Task: estimate the r2SCAN result for Sc2(SO4)3 (space group R-3c).
Answer: energy above hull (E<sub>hull</sub>) 0.0 meV per atom, atomization energy per atom 5.25 eV atom⁻¹ and calculated density 2.49 g/cm3
As measured, Sc2(SO4)3 (R-3) has a density of 2.605 g/cm³ (296 K, sample not very pure, pycnometry).

Q: What does r2SCAN+rVV10 with HSE06 band edges give for Li replacing Hg in tetragonal SnHgCu<sub>2</sub>Te<sub>4</sub> (space group I-42m, tetragonal) (in the growth that favours it most)?
A: The defect formation enthalpy with the Fermi energy at midgap is 0.22 eV.

Task: estimate the r2SCAN+rVV10 result for the monoclinic ordered La<sub>3</sub>PTe<sub>1.5</sub>S<sub>0.5</sub> (100) surface (space group C2/m, monoclinic) (terminated by La over TeS).
Answer: vacuum work function 2.46 eV

Task: estimate the r2SCAN with HSE06 band edges result for interstitial O in Mg2V2O7 (space group P-1).
Answer: ZPL (h⁺ capture at q = -2) 2.68 eV, lattice relaxation energy for hole capture by the -2 charge state 1.25 eV, ⟨ħω⟩ (h⁺ capture, initial q = -2) 38 meV, lower bound to the Huang-Rhys S factor for hole capture at a centre in charge state -2 32.6, classical barrier for nonradiative hole capture in charge state -2 0.41 eV and PL peak position for radiative hole capture by the -2 charge state 1.43 eV

Q: What does r2SCAN give for the tetragonal SnAu<sub>2</sub>Gd<sub>2</sub> (110) surface (space group P4/mbm, tetragonal) (terminated by half a layer of Gd over 2 Sn and, on the other side, terminated by half a layer of Gd over Au)?
A: The mean specific surface energy is 1.15 J m⁻² and the mean surface stress (f<sub>xx</sub> + f<sub>yy</sub>)/2 (tension positive) is 1.2 N/m.

Q: What does r2SCAN+rVV10 give for rhombohedral BeTe (beryllium telluride) (space group R-3m, rhombohedral)?
A: The computed band gap is 2.29 eV.
Experimentally, BeTe (F-43m) has a band gap of 2.8 eV.

Q: What does r2SCAN+rVV10 give for the (100) surface of MgZnSe2 (space group Pmn21) (ending in MgZnSe2 over MgZnSe2)?
A: The isotropic surface stress f (tensile positive) is 0.3 N/m.

Task: estimate the r2SCAN+U result for the monoclinic MnKHP<sub>3</sub>O<sub>10</sub> (10-1) surface (space group C2/c, monoclinic) (terminated by O (out of PO) over P (out of PO) and 2 O).
Answer: isotropic surface stress f (tensile positive) 1.2 N/m

Q: What does CCSD(T) embedded in RPA+ give for Ru migration by the interstitial mechanism in BN (zinc-blende, charge +2) (remark: this method missed its lab check)?
A: The E<sub>m</sub> (3D) is 3.88 eV.

Q: What does r2SCAN+U give for the rhombohedral Mo<sub>2</sub>VCrO<sub>6</sub> (11-20) surface (space group R3, rhombohedral) (terminated by O over O and O, from the bulk band edges)?
A: The ionization potential (IP) is 5.21 eV.

Q: What does HSE06 give for a complex of N in an interstitial position and H in an interstitial position in silicon-I?
A: The binding energy of the complex for E<sub>F</sub> at the VBM (energy cost of separating the pair) is 1.38 eV, the binding energy of the complex for E<sub>F</sub> at midgap (energy cost of separating the pair) is 2.45 eV, the binding energy of the complex for E<sub>F</sub> at the CBM (energy cost of separating the pair) is 2.05 eV and the binding energy of the complex for neutral pair from neutral constituents (energy cost of separating the pair) is 2.83 eV.

Task: estimate the r2SCAN with HSE06 band edges result for H in an interstitial position in rhombohedral WY<sub>6</sub>O<sub>12</sub> (space group R-3, rhombohedral).
Answer: ZPL (h⁺ capture at q = -1) 3.35 eV and lattice relaxation energy for hole capture by the -1 charge state 2.54 eV